{"formula": "YGa₂Ge₂", "sg": "#164", "xc": "LDA", "remark": "doubtful: it includes the strain energy of another functional's geometry", "formation energy per atom [eV/atom]": -0.38}
{"formula": "W2CuPt", "sg": "Pmmm", "xc": "r²SCAN", "formation energy per atom [eV/atom]": 0.09}
{"formula": "BaAgSb", "sg": "P63/mmc", "xc": "r²SCAN", "formation energy per atom [eV/atom]": -0.93}
{"formula": "PbCd4Te5", "sg": "Imm2", "xc": "LDA", "formation energy per atom [eV/atom]": -0.29}
{"formula": "MgCd2ZnS2O2", "sg": "Pm", "xc": "GGA-PBEsol", "formation energy per atom [eV/atom]": -1.20}
{"formula": "LiAg₂Al₃O₆", "sg": "#12", "xc": "r²SCAN", "formation energy per atom [eV/atom]": -2.35}
{"formula": "NbPt₂Al₃", "sg": "#123", "xc": "r2SCAN+SOC", "formation energy per atom [eV/atom]": -0.77}
{"formula": "ScGaAl₂N₄", "sg": "#111", "xc": "PET-MAD-S 1.6+D3(BJ) (machine-learned potential)", "formation energy per atom [eV/atom]": -1.43}
{"formula": "SnS₂", "sg": "#227", "xc": "r²SCAN", "formation energy per atom [eV/atom]": -0.51, "experiment": "SnS2 (P-3m1): formation enthalpy = -154 kJ/mol (298 K)"}
{"formula": "Ti₆PdIn", "sg": "#200", "xc": "vdW-DF", "remark": "doubtful: it includes the strain energy of another functional's geometry", "formation energy per atom [eV/atom]": -0.17}
{"formula": "YNb2Ge2", "sg": "I4/mmm", "xc": "GGA-PBEsol", "formation energy per atom [eV/atom]": -0.66}
{"formula": "HfPd₅", "sg": "#65", "xc": "mBEEF", "formation energy per atom [eV/atom]": -0.68}